Computed values

r2SCAN+U predicts that the indium tungsten oxide InWO4 (space group Cmmm) has a density of 8.29 g/cm³ and an energy above competing phases of -34 meV/atom.

DFT-r2SCAN gives HfZn intermetallic (space group Cmcm) a density of 11.18 g/cm³, an energy above competing phases of 26 meV/atom, a cohesive energy of 4.14 eV/atom and a states at Fermi level of 0.77 per eV per atom.

DFT-r2SCAN predicts that the lithium lead iodide LiPbI3 (space group P-3) has a density of 5.16 g/cm³ and a cohesive energy of 2.62 eV/atom.

DFT-r2SCAN gives Cu24PtTi3Mo4Se32 (space group Cm) a density of 5.62 g/cm³, an energy above competing phases of 33 meV/atom and a cohesive energy of 3.84 eV/atom.

DFT-r2SCAN gives Zr5Si2Te2 (space group Cmce) a density of 6.75 g/cm³, an energy above competing phases of -2 meV/atom, a cohesive energy of 5.68 eV/atom and a states at Fermi level of 0.32 per eV per atom.

DFT-r2SCAN gives the calcium nickel silicide CaNi2Si2 (space group I4/mmm) a density of 4.70 g/cm³, an energy above competing phases of -40 meV/atom, a cohesive energy of 4.79 eV/atom and a states at Fermi level of 0.54 per eV per atom.

DFT-r2SCAN gives NdRh2Sn4 (space group Pnma) a density of 9.13 g/cm³, an energy above competing phases of -11 meV/atom and a states at Fermi level of 0.30 per eV per atom.

DFT-r2SCAN predicts that Lu7Y8CuO16(O2)8 (space group P1) has a density of 6.95 g/cm³, an energy above competing phases of 56 meV/atom and a cohesive energy of 6.30 eV/atom.